Computed values

[r²SCAN] amorphous InGaZnO₄ with one O atom replaced by N, at an O site originally bonded to Ga at 1.83 Å, Zn at 1.93 Å, Zn at 1.96 Å (remark: a learned potential made the glass; not checked against measurements, and a related check on crystals missed; one site in one model): reaction energy of filling the O vacancy (negative if favourable) (from ½N2, charge 0 when empty and -1 when filled, Fermi level at the conduction band minimum) = 0.41 eV, reaction energy of filling the O vacancy (negative if favourable) (from ½N2, charge +2 when empty and -1 when filled, Fermi level at the conduction band minimum) = 1.38 eV
[DD-PBE0] fluorine substituting for oxygen in amorphous indium gallium zinc oxide (In:Ga:Zn = 4:1:1), at an O site originally bonded to Zn at 1.96 Å, In at 2.09 Å, In at 2.14 Å, In at 2.20 Å (remark: a learned potential made the glass; not checked against measurements; one site in one model): reaction energy of filling the O vacancy (negative if favourable) (from ½F2, charge 0 when empty and +1 when filled, Fermi level at the conduction band minimum) = -4.45 eV, reaction energy of filling the O vacancy (negative if favourable) (from ½F2, charge +2 when empty and +1 when filled, Fermi level at the conduction band minimum) = -4.41 eV
[HSE] fluorine substituting for oxygen in amorphous indium gallium zinc oxide (In:Ga:Zn = 2:1:2), at an O site originally bonded to Zn at 1.98 Å, In at 2.08 Å, In at 2.09 Å (remark: a learned potential made the glass; not checked against measurements; one site in one model): reaction energy of filling the O vacancy (negative if favourable) (from ½F2, charge 0 when empty and +1 when filled, Fermi level at the conduction band minimum) = -4.51 eV, reaction energy of filling the O vacancy (negative if favourable) (from ½F2, charge +2 when empty and +1 when filled, Fermi level at the conduction band minimum) = -4.31 eV
[r²SCAN] N on O's site in amorphous In-Ga-Zn oxide (In:Ga:Zn = 1:2:1), at an O site originally bonded to Ga at 1.88 Å, Ga at 1.93 Å, Ga at 1.98 Å (remark: a learned potential made the glass; not checked against measurements, and a related check on crystals missed; one site in one model; includes a lasting rearrangement of the glass): reaction energy of filling the O vacancy (negative if favourable) (from ½N2, charge 0 when empty and -1 when filled, Fermi level at the conduction band minimum) = -0.40 eV, reaction energy of filling the O vacancy (negative if favourable) (from ½N2, charge +2 when empty and -1 when filled, Fermi level at the conduction band minimum) = 0.48 eV
[DD-PBE0] Cl on O's site in amorphous In-Zn oxide (In:Zn = 1:2), at an O site originally bonded to Zn at 1.96 Å, Zn at 2.03 Å, In at 2.06 Å, In at 2.46 Å (remark: a learned potential made the glass; not checked against measurements; one site in one model; a lower form of another sort isn't counted): reaction energy of filling the O vacancy (negative if favourable) (from ½Cl2, charge 0 when empty and +1 when filled, Fermi level at the conduction band minimum) = -1.04 eV, reaction energy of filling the O vacancy (negative if favourable) (from ½Cl2, charge +2 when empty and +1 when filled, Fermi level at the conduction band minimum) = -3.58 eV
[HISS] O-site N in amorphous In-Ga mixed oxide ([In]:[Ga] = 1:1), at an O site originally bonded to Ga at 2.02 Å, In at 2.09 Å, In at 2.17 Å, In at 2.33 Å (remark: a learned potential made the glass; not checked against measurements, and a related check on crystals missed; one site in one model): reaction energy of filling the O vacancy (negative if favourable) (from ½N2, charge 0 when empty and -1 when filled, Fermi level at the conduction band minimum) = -0.84 eV, reaction energy of filling the O vacancy (negative if favourable) (from ½N2, charge +2 when empty and -1 when filled, Fermi level at the conduction band minimum) = -3.00 eV
[HSE] O-site F in amorphous In-Ga mixed oxide ([In]:[Ga] = 3:1), mean over 3 sites with 1 In + 2 Ga around the replaced O (remark: a learned potential made the glass; not checked against measurements; the sites that gave a value needn't be typical): reaction energy of filling the O vacancy (negative if favourable) (from ½F2, charge 0 when empty and +1 when filled, Fermi level at the conduction band minimum) = -4.44 eV
[HISS] N on O's site in amorphous In-Ga-Zn oxide (In:Ga:Zn = 2:1:1), at an O site originally bonded to Ga at 1.86 Å, Ga at 1.88 Å, Zn at 2.10 Å, In at 2.14 Å (remark: a learned potential made the glass; not checked against measurements, and a related check on crystals missed; one site in one model): reaction energy of filling the O vacancy (negative if favourable) (from ½N2, charge 0 when empty and -1 when filled, Fermi level at the conduction band minimum) = -1.32 eV, reaction energy of filling the O vacancy (negative if favourable) (from ½N2, charge +2 when empty and -1 when filled, Fermi level at the conduction band minimum) = -2.26 eV